Relaxed structures from a DFT study of the gas-phase ligand exchange Hf(CH3)3Cl + Al(CH3)3 → Hf(CH3)4 + Al(CH3)2Cl

They can include metastable forms and fragments. Learned potentials proposed many of the starting structures.

The reactants' complex (1 Al, 6 C, 1 Cl, 18 H and 1 Hf atoms, singlet), relaxed in ωB97X-D3(BJ):
27
pbc="F F F"
Hf -0.53 -1.005 -0.689
C 0.481 -0.233 1.551
H 1.544 -0.131 1.833
H 0.318 -1.324 1.549
H -0.127 0.137 2.395
C -2.09 -1.929 0.6
H -1.74 -2.904 0.989
H -2.377 -1.317 1.472
H -3.007 -2.128 0.016
C 1.118 -2.494 -0.739
H 2.055 -2.165 -0.259
H 1.356 -2.762 -1.784
H 0.798 -3.426 -0.235
Cl -1.478 -1.174 -2.852
Al 0.394 1.32 0.234
C 1.027 3.015 0.943
H 2.113 2.994 1.135
H 0.836 3.844 0.242
H 0.532 3.27 1.895
C 1.359 0.649 -1.424
H 1.12 -0.044 -2.248
H 2.391 0.407 -1.121
H 1.385 1.633 -1.93
C -1.568 1.313 -0.36
H -1.897 1.928 0.499
H -1.629 1.948 -1.259
H -2.386 0.578 -0.456
